First-principles data

1. K2Te5 [Cmce]: r2SCAN+rVV10 bulk modulus B<sub>0</sub> 21 GPa
2. Tm<sub>2</sub>CoPa<sub>4</sub>O<sub>14</sub> [C2/m, monoclinic]: r2SCAN+U bulk modulus B<sub>0</sub> 213 GPa